Calculated properties

When near-interface Al_In in an a-HfO2/a-In2O3 stack (0.3 Å into the a-In2O3 from interface 1) is calculated with TASK (remark: one site in one model; shallow levels aren't counted), the charge state stable throughout the band gap of amorphous In2O3 is 0.00 e.